DFT results

According to r²SCAN+U, O24 Sc1 V15 [P1] has an E_f of -2.6 eV per atom.
According to r²SCAN, O6 Rb1 W2 [R3m] (non-spin-polarized) has an E_f of -2.3 eV per atom.
According to r²SCAN+rVV10, Mg4Te3S [P-4m2] has an E_f of -1.2 eV per atom.
At the r²SCAN level, CsCl-type iron monosilicide shows an E_f of -0.3 eV per atom. Experimentally, FeSi (P213) has a formation enthalpy of -19 kcal/mol (298 K).
According to r²SCANh, K2 O22 Sr1 Ti10 [Cm] has an E_f of -3.3 eV per atom.
According to HSE, Nb1 O5 Ta1 [Pnma] has an E_f of -2.8 eV per atom.
According to r²SCAN+U, LaCr3(BO3)4 [R32] has an E_f of -2.8 eV per atom.
At the r²SCANh level, Ag2 Se4 Si1 Zn1 [I-4] shows an E_f of -0.5 eV per atom.
According to r²SCAN+U, CaNiAs2O7 [P21/c] has an E_f of -1.9 eV per atom.
At the r²SCAN level, SrSnGeO5 [P-1] shows an E_f of -2.3 eV per atom.
According to r²SCAN+rVV10, Al2 Ba2 Br1 [P63/mmc] has an E_f of -1.0 eV per atom.
At the r²SCAN level, Li6Y(BO3)3 [P21/c] shows an E_f of -2.7 eV per atom.
At the HSE level, Al1 Cu2 In1 Se4 [I-4] shows an E_f of -0.7 eV per atom.
According to r²SCAN, B12 Na1 Sr1 [Fm-3m] has an E_f of -0.3 eV per atom.
At the r²SCAN+U level, Na4Ni(PO4)2 [P21/c] shows an E_f of -2.3 eV per atom.
At the r²SCAN+rVV10 level, Ac1 Ca1 Hg2 [Fm-3m] shows an E_f of -0.6 eV per atom.